DFT results

ZrRu3C [Pm-3m, No. 221] by optB86b-vdW -> atomic volume 13.5 A^3/atom